Computed values

| crystal | system | method | remark | increase in IIR per cell, reported as one line of the same peak amplitude [km/mol] |
|---|---|---|---|---|
| Si(111), with one H on each top Si atom | gain peak (mostly the antisymmetric deformation of CH3 bonded to N; the higher in wavenumber of 2 such) in the infrared difference spectrum (after less before, reacting groups only, field normal to the surface, 20 cm-1 line width) of the step Si-H* + Hf(NEtMe)4 → Si-Hf(NEtMe)3* + HNEtMe, 1.2 nm² cell | r2SCAN+rVV10 | not checked against measurements; this method's intensities are noisy on Si and Ge, and weak ones by twofold or more; the product may have lower forms | 16 |
| alpha-cristobalite SiO2 (101) surface carrying 4.9 × 10¹⁴ single silanols/cm² | gain peak (mostly the scissor of NH2 bonded to Hf and N) in the infrared difference spectrum (after less before, reacting groups only, field normal to the surface, 20 cm-1 line width) of the step O-HfCl3* + N2H4 → O-HfCl2(NHNH2)* + HCl (earlier: HfCl4 binds at O-H and loses Cl as HCl), in-plane cell area of 1.6 nm² | r2SCAN+rVV10 | not checked against measurements; the product may have lower forms | 5.9 |